First-principles data

r2SCAN+rVV10 with HSE06 band edges run on Ag2CdSnSe3S (space group Cm), Se vacancy, site 2a at 0.63 0 0.23 (remark: further charges may be stable) finished: ZPL (h⁺ capture at q = +1) = 0.46 eV, lattice reorganization energy λ (h⁺ capture, initial q = +1) = 0.22 eV, avg. phonon energy (h⁺ capture at q = +1) = 14 meV, HR factor S, lower limit (h⁺ capture, charge state +1) = 15.6, classical barrier for nonradiative hole capture in charge state +1 = 0.06 eV
r2SCAN+rVV10 run on rhombohedral TlTmTe2(10-14) surface (space group #166), Te termination above TlTm, from the bulk band edges (remark: 4f levels left out) finished: electron affinity (EA) = 3.25 eV
r2SCAN run on tetragonal Ta3Nb5(001) surface (space group #123), Nb termination above Ta, Nb, Nb, Ta, Nb and Ta finished: WF = 3.62 eV
r2SCAN run on Ti0.381Ge0.619O2 (space group #136), disordered solid solution finished: cell volume per atom = 9.7 A^3/atom
r2SCAN run on Cu2O3 (space group Cmmm), (110) surface, ending in O over 2 Cu finished: WF = 5.93 eV
HSE06 run on alpha-magnesium pyrovanadate(10-1) surface, O termination above O, O and MgV, from the bulk band edges finished: electron affinity (EA) = 4.24 eV
r2SCAN run on tetragonal zirconium oxysulfide(001) surface, S termination above Zr, from the bulk band edges finished: valence band maximum below the vacuum level = 6.83 eV
r2SCAN with HSE06 band edges run on cubic scandium fluoride (space group #221), vacancy on the fluorine sublattice finished: emission linewidth at 300 K for hole capture by the 0 charge state = 0.85 eV
r2SCAN+U run on ZnMnSi2O6 (space group C2/c), (010) surface, ending in Zn (out of ZnO2) over 2 O (out of ZnO2) and Mn finished: surface formation energy = 0.87 J m-2
r2SCAN+rVV10 with HSE06 band edges run on triclinic CuTiPSe5 (space group #2), vacancy on the selenium sublattice, site 2i at 0.09 0.08 0.29, in the growth that favours it most (remark: further charges may be stable) finished: defect formation energy E^f for a mid-gap Fermi level = 0.72 eV
r2SCAN with HSE06 band edges run on rhombohedral scandium carbodiimide (space group #167), sulfur-for-nitrogen substitution finished: number of unpaired electrons in the +1 charge state = 0.00, number of unpaired electrons in the -1 charge state = 0.00, number of unpaired electrons in the -2 charge state = 1, number of unpaired electrons in the -3 charge state = 0.00
r2SCAN with HSE06 band edges run on tetragonal YZnAsO (space group #129), yttrium on the zinc site finished: ZPL (h⁺ capture at q = -1) = 1.03 eV, lattice reorganization energy λ (h⁺ capture, initial q = -1) = 0.47 eV, avg. phonon energy (h⁺ capture at q = -1) = 21 meV, classical barrier for nonradiative hole capture in charge state -1 = 0.17 eV, PL peak position for radiative hole capture by the -1 charge state = 0.57 eV, emission linewidth at 300 K for hole capture by the -1 charge state = 0.38 eV
HSE06 run on lacunar spinel AlMo4S8(111) surface (space group #216), Mo termination above 3 S, from the bulk band edges finished: electron affinity (EA) = 2.76 eV
r2SCAN run on fluorite calcium fluoride, vacancy–fluorine defect pair (V_Ca–F_i) (remark: v_Ca–F_i(-3) may not be converged) finished: complex binding energy (V_Ca (q = -2) + F_i (q = -1) -> (V_Ca–F_i) (q = -3), positive = bound) = -0.79 eV
r2SCAN with HSE06 band edges run on stannite CuZn2InS4 (space group I-42m), N on S's site (remark: further charges may be stable) finished: PL FWHM (300 K, electron capture, initial charge 0) = 0.25 eV
r2SCAN+rVV10 run on hexagonal niobium ditelluride (space group #194), layer: kind 1 of 2 finished: monolayer thickness t (top to bottom atomic plane) = 3.65 Å, single-layer strain on separation from the parent crystal = -0.5 %, centre-to-centre layer separation in the crystal = 6.89 Å, min. interlayer contact length = 3.90 Å
HSE06 run on hexagonal sodium diselenide(10-10) surface (space group #194), Na (out of NaSe2) termination above 2 Se (out of NaSe2) and 2 Na, from the bulk band edges finished: valence band maximum below the vacuum level = 3.76 eV
r2SCAN+rVV10 with HSE06 band edges run on HgCd7Te8 (space group F-43m), Te on Hg's site (remark: further charges may be stable) finished: ZPL energy for electron capture by the +1 charge state = 0.88 eV, E_rel (e⁻ capture at q = +1) = 0.34 eV, average vibrational quantum for electron capture by a centre of charge +1 = 14 meV, Huang–Rhys factor (lower bound) for electron capture in the +1 charge state = 24.4, configuration-coordinate crossing-point barrier for electron capture by the +1 charge state = 0.22 eV, Eem (radiative e⁻ capture, initial charge +1) = 0.54 eV
r2SCAN with HSE06 band edges run on La2MgGeO6 (space group R-3), Sb on Ge's site finished: number of unpaired electrons in the +1 charge state = 0.00, number of unpaired electrons in the 0 charge state = 1
r2SCAN with HSE06 band edges run on tetragonal AgZn2AlSe4 (space group #121), hydrogen in an interstitial position finished: ZPL energy for electron capture by the 0 charge state = 1.11 eV, E_rel (e⁻ capture at q = 0) = 1.02 eV, average vibrational quantum for electron capture by a centre of charge 0 = 63 meV, configuration-coordinate crossing-point barrier for electron capture by the 0 charge state = 0.00 eV
r2SCAN+rVV10 with HSE06 band edges run on orthorhombic BiInS3 (space group #62), native sulfur interstitial (remark: further charges may be stable) finished: ZPL energy for electron capture by the +4 charge state = 1.22 eV, E_rel (e⁻ capture at q = +4) = 0.69 eV, average vibrational quantum for electron capture by a centre of charge +4 = 24 meV, Huang–Rhys factor (lower bound) for electron capture in the +4 charge state = 28.4, configuration-coordinate crossing-point barrier for electron capture by the +4 charge state = 0.10 eV, Eem (radiative e⁻ capture, initial charge +4) = 0.52 eV
r2SCAN run on hexagonal La3AgSnS7 (space group #173), neutral vacancy on the tin sublattice, Sn-rich (remark: ends as S on Sn's site beside a vacancy of S) finished: ΔEf = 3.77 eV
r2SCAN with HSE06 band edges run on Au3SnP7 (space group P21/m), As on P's site, site 2e at 0.26 0.25 0.71, in the growth that favours it most finished: defect formation energy E^f for a mid-gap Fermi level = 0.14 eV
r2SCAN+rVV10 run on monoclinic In2GaF5 (space group #15), self-trapped hole polaron finished: E_trap = 0.69 eV, level energy relative to the VBM (E − E_VBM) = 1.92 eV, lattice distortion energy = 1.23 eV, hopping barrier = 0.27 eV